DFT results

Q: What does PBEsol give for MnZnS2 (Cm) (-0.75% biaxial strain in the (001) plane) (remark: doubtful)?
A: The hole mass (harmonic mean over directions) is 1.387 m_e.

Q: What does SCAN give for anatase-type zirconia (remark: doubtful)?
A: The hole mass (harmonic mean over directions) is 1.204 m_e.